At the r²SCAN level, a NiPd(01-12) slab in R-3m, rhombohedral shows a surface energy σ of 1.60 J m-2. At the AMSET (on r2SCAN's bands) level, K₂SiAs₂ in Ibam, orthorhombic shows an electron mobility (μe) of the cell's absorber of 13.2 cm²/Vs and a hole mobility μp in the solar cell of 7.1 cm²/Vs.